First-principles data

LAK on r²SCAN geometries predicts that a Zn atom (bonded to 3 O; to 4 O without the defect; 2.56 Å from the defect) at an O vacancy holding one H (charge +1; as H on metal; the missing O was bonded to 1 Ga and 3 Zn; nearest metals Ga at 1.7 Å, Zn at 2.0 Å, Zn at 2.3 Å, Zn at 2.6 Å and Ga at 3.8 Å) in low-density a-InGaZnO4 model with ρ = 4.75 g·cm⁻³ (remark: such values missed their lab check; a learned potential made the glass) has a quadrupole coupling C_Q of ⁶⁷Zn of 58.6 MHz.